Computed values

MACE-MPA-0 (machine-learned potential) predicts that Zn2ZrTi (Fm-3m) has a bulk modulus of 100 GPa. rVV10 gives Nb2SnS6 (P-3m1) a bulk modulus of 44 GPa.